Q: What does PBEsol give for monoclinic K2S2O5 (P2_1/m)?
A: The formation energy from the elements is -1.66 eV atom⁻¹.
In experiments on it, the formation enthalpy is -1517.5 kJ/mol (K0_1 type, 298 K).